{"compound": "clean W(110) vs. amorphous SiO2 with 4.1 OH/nm²", "system": "initial uptake of tricarbonyl(trimethylenemethane)ruthenium after the inhibitor aniline (100 Pa; a full layer wherever it stays), precursor at 10 Pa", "method": "transition-state theory on r2SCAN+rVV10 (no better than guessing on published processes)", "remark": "this method missed its lab check on sticking probabilities; first steps on ideal surfaces, not a film's selectivity; one patch of a glass that a learned potential made; the reference surface relaxed to a lower form; the slab has a lower form; this approach missed its lab check on selectivity; uptake on W(110) may be too high", "log10(R_W(110)/R_SiO2) for uptake at 150 °C": 7.6}